amorphous InGaZnO4 (a-InGaZnO4), O atom (bonded to 2 In and 1 Ga; 2.81 Å from the defect) at interstitial H (charge +1; as a hydroxyl; nearest metals Zn at 2.3 Å, Zn at 2.3 Å, Zn at 2.5 Å, In at 2.6 Å and Ga at 2.9 Å)
functional: r²SCAN
remark: such values missed their lab check; a learned potential made the glass
nuclear quadrupole coupling constant C_Q of ¹⁷O: 4.55 MHz
ηQ: 0.51